DFT results

Q: What does HSE06 give for a vacancy of As in zinc-blende AlAs (space group F-43m) (net spin 1 μB at charge +2 and 0 μB at charge +1) (remark: one charge is never the lowest (negative U); other motions may carry the capture; from an extrapolated curve; such barriers missed their lab check, and real ones can be far lower)?
A: The Marcus barrier for electron capture in charge state +2 is 0.52 eV.

Task: estimate the PBEsol on HSE06 geometries result for the B_Mg–Na_Mg center in MgO (magnesium oxide) (charge -1, spin 1/2, about Cs symmetry, nucleus: O with 5 Mg at 1.96 to 2.05 Å, 2.76 Å from the atom with the most spin).
Answer: ¹⁷O Fermi contact term -43.5 MHz, A_dip(¹⁷O) (A∥ = A_iso + 2A_dip) -3.39 MHz, oxygen-17 quadrupole coupling constant (QCC) 1.22 MHz and site spin magnetisation (Voronoi-cell integration) 0.034 electrons

Task: estimate the ωB97M-V//ωB97X-D3(BJ) result for the gas-phase ion-pair formation e⁻ + Fe(C6H6)(C4H6) → Fe(C4H6)⁻ + C6H6⁺ + e⁻ (ligand: butadiene) (remark: not checked against measurements; the double hybrid and the other functionals disagree; a ground state's spin is unsure; spin-contaminated).
Answer: thermodynamic energy threshold E_thr at 0 K 10.12 eV

Task: estimate the B3LYP-D4/C-PCM with no outer waters result for [Zr(C5H8NO4)(OH)3(H2O)] in water (distorted octahedral, singlet, ligand bound by 2 carboxyl O, protonated at amine N; ligand, in any protonation state: L-glutamate).
Answer: highest ν_harm 3847 cm^-1

Q: What does HISS give for interstitial H in amorphous In2O3 (in cells of 150 atoms) (remark: a learned potential made the glass; leaves out levels buried in the valence band)?
A: The standard deviation over sites of the occupied Kohn-Sham level of H, charge -1 is 0.21 eV.

Q: What does r2SCAN+rVV10 give for diamond(100)-(2×1), with one H on each dimer atom, after adsorbing 3.0 HF per nm² (1.01 nm² cell) (remark: a rebuilt layer, which a real surface needn't reach; from a provisional projection)?
A: The pre-modification mean ICOHP of the C-C back bonds that survive, at surface C that becomes bonded to 1 added F is -10.08 eV and the mean ICOHP of the intact C–C back bonds after modification, for surface C bonded to 1 added F is -10.45 eV.

Task: estimate the PBEsol result for the band of the Ga-O stretch of O bonded to Ga and Si (one mode per cell) at the reacting site before the step O-H* + O-SiH2(NHtBu)* → (O)2SiH2* + tBuNH2 (earlier: SiH2(NHtBu)2 binds at O-H and loses NHtBu as tBuNH2) on OH-terminated amorphous InGaZnO4 (6.9 OH nm⁻²) (simulation cell of 1.2 nm²) (remark: one small patch, and a learned potential made the glass).
Answer: mean bond length ⟨r⟩ of the stretching bonds 1.799 Å

Q: What does ωB97M-V//ωB97X-D3(BJ) give for the gas-phase dissociation NbCl5(C2H4)⁺ (rearranged) → NbCl4(C2H4) + Cl⁺ (remark: not checked against measurements)?
A: The D(0 K) is 6.42 eV.

Q: What does r2SCAN+rVV10//rev-vdW-DF2 give for Si3H8 on amidinate-precovered (1.3 iPr-amd nm⁻²) Si-terminated CoSi2(111) (1.49 nm² cell, iPr-amd: N,N'-diisopropylacetamidinate) (remark: the same calculation in rev-vdW-DF2 missed its lab check on clean surfaces)?
A: The energy of adsorption (negative = exothermic) is -0.39 eV.

Q: What does r2SCAN+rVV10 give for a gain peak (mostly the O-H stretch of weakly hydrogen-bonded OH bonded to two Zr) in the infrared difference spectrum (after less before, reacting groups only, field normal to the surface, 20 cm-1 line width) of the step O-H* + MoO2Cl2 → O-MoO2Cl* + HCl on hydroxylated monoclinic ZrO2(001) slab carrying 7.5 bridging OH groups per square nanometer (simulation cell of 1.1 nm²) (remark: such values missed their lab check in r2SCAN+rVV10; the product may have lower forms)?
A: The harmonic frequency is 3709 cm^-1.

Task: estimate the transition-state theory on rev-vdW-DF2//r2SCAN+rVV10 result for the reaction O-GaCl2* + H → O-GaCl* + HCl (ligand's removal by a hydrogen atom; following O-H* + GaCl3 → O-GaCl2* + HCl; the grafted Ga is bonded to one O and one OH of the surface) on α-cristobalite SiO2(101) with 4.9 single silanols per nm² (1.63 nm² cell) (remark: not checked against measurements).
Answer: log10 of the gas-surface reaction rate in s⁻¹ per free site at a reactant gas pressure of 1 Torr and 100 °C 4.4, log10 of the gas-surface reaction rate in s⁻¹ per free site at a reactant gas pressure of 1 Torr and 200 °C 4.6, log10 of the gas-surface reaction rate in s⁻¹ per free site at a reactant gas pressure of 1 Torr and 300 °C 4.8 and log10 of the gas-surface reaction rate in s⁻¹ per free site at a reactant gas pressure of 1 Torr and 400 °C 4.9

Task: estimate the r²SCAN result for the H interstitial near the interfaces of a HfO2/SiO2/Si(001) gate stack (in a-SiO2 at a distance of 1.4 Å from interface 1, where the upper Si(001) surface meets SiO2, attached to 2 Si when q = +1 and 1 Si when q = -1) (remark: one site in one model; its rebonding leaves an atom further out short of a bond; its depth differs with its charge; the same calculation in HSE06 missed its lab check).
Answer: effective correlation energy U (negative for negative-U behavior), charge state 0 0.35 eV

Task: estimate the optB88-vdW on rev-vdW-DF2 geometries result for an ordered monolayer of the phosphonic acid C11H25O3P (R-PO(OH)2 → RPO3H* + ½ H2, R = undecyl) on clean NiAl(110) (grafting density 4.33 molecules/nm², 1 per simulation cell) (remark: not checked against measurements).
Answer: monolayer formation energy per molecule from the uncoated substrate and the vapor (negative values favorable) -3.75 eV

Q: What does HSE06 give for the N_O–Sc_Hf center in ordered Hf0.5Zr0.5O2 (space group Pc) (polar orthorhombic phase, Hf and Zr in alternate (001) planes, charge +3, spin 1/2, on the O site with 2 Hf and 1 Zr at a mean 2.11 Å, about C1 symmetry, nucleus: Hf with 6 O at 2.05 to 2.23 Å and 1 N at 2.30 Å, 2.3 Å from the atom with the most spin) (remark: the isotropic part lacks core polarization)?
A: The A_iso(¹⁷⁷Hf) is -8.49 MHz and the ¹⁷⁷Hf dipolar HFC A_dip (A∥ = A_iso + 2A_dip) is 0.79 MHz.

Q: What does r²SCAN give for HfN (space group Fm-3m) (in tension along [111], other stresses relaxed) (remark: not checked against measurements; approximate; only a few wavevectors were tested)?
A: The σ_true at first loss of stability (by phonon softening) is 58.5 GPa and the tensile ε_eng at instability onset is 18.7 %.

Task: estimate the r2SCAN with half a core hole result for an O atom (neighbours Zn at 1.91 Å (which has 4 O), In at 2.09 Å (5 O), In at 2.16 Å (6 O), Ga at 2.31 Å (4 O); 2.34 Å from the defect) at an O vacancy (charge 0; the missing O was bonded to 1 In, 1 Ga and 2 Zn; nearest metals In at 1.5 Å, Ga at 1.8 Å, Zn at 1.8 Å, Zn at 2.8 Å and Ga at 3.7 Å) in amorphous In-Ga-Zn-O (In:Ga:Zn = 2:1:1) (1 eV line broadening, absolute energy scale set by the measured peak of ZnO) (remark: not checked against measurements; a learned potential made the glass).
Answer: absolute height of the 1st of 4 peaks in the oxygen K-edge absorption spectrum 1.01 Mb, σ_abs at O K-edge peak 2 of 4 1.13 Mb, absolute height of the 3rd of 4 oxygen K-edge absorption peaks 0.80 Mb and O K-edge XAS intensity at the top of peak 4 of 4 (as a cross section) 0.50 Mb